Calculated properties

formula & symmetry & system & functional & remark & result \\
\hline
aluminium & No. 225 & (111) cleavage through a layer of substitutional Cd on Al sites, 3.63 Cd atoms/nm² (1 per 4 primitive surface cells), charge-neutral supercell, cleaved between atomic layers 2.30 Å apart & r²SCAN+rVV10 on r²SCAN geometries & not checked against measurements & relaxed work of separation (both faces together) 1.835 J/m² \\
Mo substituting for Te beside an empty Te site in the other Te sublayer of an unsupported 2H-MoTe$_{2}$ monolayer & - & - & r²SCAN+rVV10 & not checked against measurements & formation energy when neutral (from bcc Mo and solid Te) 5.97 eV; formation energy when neutral (Mo-rich) 5.31 eV; formation energy when neutral (Te-rich) 6.63 eV \\